DFT results

1. beta-Si₃N₄, C_N defect, on N bonded to 3 Si at 1.73 Å on average, magnetization 0 μB per cell at charge +1 and 1 μB per cell at charge 0: DD-r²SCAN mass-weighted displacement ΔQ between the charge states (+1/0) 3.39 amu^½ Å, largest displacement of an atom between the charge states (+1/0) 0.62 Å
2. monoclinic HfO₂ in P2₁/c, monoclinic, Ag_Hf defect, N↑ − N↓ equivalent to 0 μB at q = +1 and 1 μB at q = 0: DFT-HSE06 (remark: one charge is never the lowest (negative U)) mass-weighted displacement ΔQ between the charge states (+1/0) 4.20 amu^½ Å, largest displacement of an atom between the charge states (+1/0) 0.62 Å
3. w-AlN, N_Al defect, overall spin moment 1 μB when the defect charge is +3, 0 μB when it is +2, metastable arrangement when it is +2: HISS mass-weighted displacement ΔQ between the charge states (+3/+2) 1.32 amu^½ Å, largest displacement of an atom between the charge states (+3/+2) 0.15 Å
4. 4H-SiC, Taᵢ defect, N↑ − N↓ equivalent to 1 μB at q = +4 and 0 μB at q = +3: DFT-r2SCAN (remark: the same atoms are lower as another defect; an unsure charge correction; one charge would lose its carrier to a band) mass-weighted displacement ΔQ between the charge states (+4/+3) 2.39 amu^½ Å, largest displacement of an atom between the charge states (+4/+3) 0.15 Å
5. diamond cubic Si in Fd-3m, Rh on Si's site, net spin 0 μB at charge +1 and 1 μB at charge 0: DFT-HSE06 mass-weighted displacement ΔQ between the charge states (+1/0) 2.41 amu^½ Å, largest displacement of an atom between the charge states (+1/0) 0.15 Å
6. alpha-Al₂O₃ in R3̄c, rhombohedral, Ir_Al defect, N↑ − N↓ equivalent to 2 μB at q = +2 and 1 μB at q = +1: HISS mass-weighted displacement ΔQ between the charge states (+2/+1) 1.04 amu^½ Å, largest displacement of an atom between the charge states (+2/+1) 0.12 Å
7. α-quartz SiO₂ in P3₂21, trigonal, As_Si–Hᵢ center, overall spin moment 1 μB when the defect charge is +1, 0 μB when it is 0, metastable arrangement when it is +1: DFT-r2SCAN (remark: it has rearranged away from the named sites; one charge is never the lowest (negative U)) mass-weighted displacement ΔQ between the charge states (+1/0) 3.17 amu^½ Å, largest displacement of an atom between the charge states (+1/0) 0.51 Å
8. bixbyite In₂O₃, Fe_In defect, In site surrounded by 6 O atoms averaging 2.18 Å away, m_tot(q = +2) = 3 μB, m_tot(q = +1) = 4 μB, q = +1 not in its ground-state configuration: DFT-r2SCAN mass-weighted displacement ΔQ between the charge states (+2/+1) 2.33 amu^½ Å, largest displacement of an atom between the charge states (+2/+1) 0.26 Å